MgRuZn₆ [C2/m, #12] | r2SCAN | small-sphere absorption in water over the 400–700 nm range: 8.7 μm²/μm³ | small-sphere absorption in water over the 700–1350 nm range: 3.7 μm²/μm³
Mo4GaGeC2 [P-6m2] | r2SCAN | small-sphere absorption in water over the 400–700 nm range: 14 μm²/μm³ | small-sphere absorption in water over the 700–1350 nm range: 4.5 μm²/μm³
Bi3P [R3m] | r²SCAN+rVV10 | small-sphere absorption in water over the 400–700 nm range: 7.6 μm²/μm³ | small-sphere absorption in water over the 700–1350 nm range: 2.3 μm²/μm³
La₂CoCuZn [P2₁/m, #11] | r2SCAN | small-sphere absorption in water over the 400–700 nm range: 16 μm²/μm³ | small-sphere absorption in water over the 700–1350 nm range: 4.5 μm²/μm³
La₂Ni₄AgP₃ [P4̄m2, #115] | r2SCAN | small-sphere absorption in water over the 400–700 nm range: 16 μm²/μm³ | small-sphere absorption in water over the 700–1350 nm range: 6.8 μm²/μm³
ordered Mg₀.₅Zn₁.₅Cu [Cmcm, #63] | r2SCAN | small-sphere absorption in water over the 400–700 nm range: 11 μm²/μm³ | small-sphere absorption in water over the 700–1350 nm range: 2.3 μm²/μm³
TaNbRhPt [Pmmm, #47] | r2SCAN | small-sphere absorption in water over the 400–700 nm range: 11 μm²/μm³ | small-sphere absorption in water over the 700–1350 nm range: 5.2 μm²/μm³
Nb5MoMn4 [P4/mmm] | r2SCAN | small-sphere absorption in water over the 400–700 nm range: 7.9 μm²/μm³ | small-sphere absorption in water over the 700–1350 nm range: 2.6 μm²/μm³
PtHg₄ [Im3̄m, #229] | r2SCAN | small-sphere absorption in water over the 400–700 nm range: 21 μm²/μm³ | small-sphere absorption in water over the 700–1350 nm range: 3.3 μm²/μm³
Sr2Rh3IrSn4 [P-4m2] | r2SCAN | small-sphere absorption in water over the 400–700 nm range: 28 μm²/μm³ | small-sphere absorption in water over the 700–1350 nm range: 5.4 μm²/μm³
V₅Ga₂C₃ [R3̄m, #166] | r2SCAN | small-sphere absorption in water over the 400–700 nm range: 11 μm²/μm³ | small-sphere absorption in water over the 700–1350 nm range: 5.2 μm²/μm³
PrRhSi₂ [Cmcm, #63] | r2SCAN | small-sphere absorption in water over the 400–700 nm range: 18 μm²/μm³ | small-sphere absorption in water over the 700–1350 nm range: 8.1 μm²/μm³